Calculated properties

DFT (r2SCAN) run on (100) Ni5Ge surface (C2/m, No. 12), film 3.7 angstroms in thickness finished: work function = 4.07 eV
HISS run on Y2RhSn (P21/m), (100) surface, 17.4 Å film finished: work function = 3.89 eV
DFT (r2SCAN) run on In4GaTe3Se2 (R-3m), (11-20) surface, 8.4 Å film finished: work function = 4.49 eV
DFT-PBEsol run on (110) GaAlGe surface (F-43m, No. 216), film 4.4 angstroms in thickness finished: work function = 4.31 eV
DFT (r2SCAN) run on BiO2 (bismuth dioxide) (C2/c, No. 15), (001) surface plane, film 14.6 angstroms in thickness finished: work function = 6.65 eV
AM05 run on (11-20) MgTi2C surface (P6_3/mmc, No. 194), film 7.7 angstroms in thickness finished: work function = 2.77 eV
HSEsol+SOC run on HfNb6Mo2, (001)-oriented slab, ≈9-Å-thick layer with the outermost Nb substituted by Ti, indices in the ordered crystal's lattice basis finished: work function = 3.37 eV
DFT-PBEsol run on Ag8Sb (I4/mmm), (100) surface, 17.4 Å film finished: work function = 4.16 eV
hybrid DFT (HSE06) run on (010) Ag3GaAl2 surface (Pmmn, No. 59), film 8.7 angstroms in thickness finished: work function = 4.22 eV
DFT-PBEsol run on IrB3 (P-6m2), (11-20) surface, 5.8 Å film finished: work function = 5.57 eV
r2SCAN-L run on (100) Au3Cu7 surface (C2/m, No. 12), film 6.6 angstroms in thickness (remark: doubtful) finished: work function = 4.59 eV
hybrid DFT (HSE06) run on (11-20) Sc3HfSn2C2 surface (P3m1, No. 156), film 6.7 angstroms in thickness finished: work function = 2.92 eV
mBEEF run on Sr2InSn (Fm-3m), (110) surface, 5.6 Å film finished: work function = 2.85 eV
DFT-PBEsol run on (0001) Fe9PtPd2 surface (P-3m1, No. 164), film 6.4 angstroms in thickness finished: work function = 4.91 eV
r2SCAN+rVV10 run on Mn3Co (Fm-3m), (110) surface, 7.9 Å film finished: work function = 3.99 eV
MVS run on (10-10) ZrTa2 surface (P6_3/mmc, No. 194), film 4.8 angstroms in thickness finished: work function = 3.97 eV